First-principles data

Calculations on SiH3CH3 on the Mo/Si-terminated (110) surface of tetragonal MoSi2 with r2SCAN+rVV10//rev-vdW-DF2 (remark: the same calculation in rev-vdW-DF2 missed its lab check) yield an adsorption energy E_ads (negative = bound) of -1.48 eV and an E_form (ref. CH4(g), SiH4(g), H2(g)) of -1.22 eV.
Calculations on acetylacetone (enol) adsorbed on bare tetragonal SrTiO3(001), TiO2-ended (not dissociated, surface concentration 0.83E14 cm-2) with r2SCAN+rVV10 (remark: the real surface's reconstruction is left out; at best metastable, as a reacted form is lower in r2SCAN+rVV10) yield a q_ads (Bader, net) of -0.09 e and an adsorption-induced vacuum level shift of -0.12 eV.
With LAK on r2SCAN geometries, we obtain for an O atom (bonded to 1 In, 1 Ga and 2 Zn at 1.87 to 2.22 Å) in amorphous In-Ga-Zn-O (In:Ga:Zn = 2:1:2) (quenched structure 7, no defects) (remark: such values missed their lab check; a learned potential made the glass) a C_Q(¹⁷O) of -3.84 MHz.
With GGA-PBEsol, we obtain for Ag diffusion along the coincidence interface of Ir(111) with O-terminated α-quartz SiO2(0001) (matched at 13:4 surface cells, rotated by 13.9°, SiO2 strained by -0.4% and -0.4%) (remark: the same calculation in r2SCAN missed its lab check; an idealized interface) an energy barrier for migration along [-101] of the pair formed by Ag on an Ir site and an Ir vacancy of 3.13 eV, an energy barrier for migration along [1-21] of the pair formed by Ag on an Ir site and an Ir vacancy of 3.13 eV, a diffusion barrier of the Ag interstitial or interstitialcy along [-101] of 1.20 eV and a diffusion barrier of the Ag interstitial or interstitialcy along [1-21] of 1.20 eV.